Task: estimate the DFT (r2SCAN) result for FeCoP metallic glass (atomic ratio Fe:Co:P = 55:21:24) (remark: a learned potential made the glass).
Answer: constant-volume specific heat (harmonic approximation, 500 K) 0.473 kJ/(kg K) and constant-volume specific heat (harmonic approximation, 600 K) 0.479 kJ/(kg K)